Computed values

LaPt$_{2}$Au$_{2}$ (space group #71) by vdW-DF (remark: doubtful: the cell and its end members may not have kept one structure) => energy of mixing from LaAu4 and LaPt4 in the I4/mmm structure -37.47 meV/atom
LaPtAu3 (space group Imm2) by PET-MAD-S 1.6 (machine-learned potential) (remark: doubtful: the cell and its end members may not have kept one structure) => energy of mixing from LaAu4 and LaPt4 in the I4/mmm structure 1.588 meV/atom
LaPt3Au (space group Imm2) by r2SCAN (remark: doubtful: the cell and its end members may not have kept one structure) => energy of mixing from LaAu4 and LaPt4 in the I4/mmm structure 3.384 meV/atom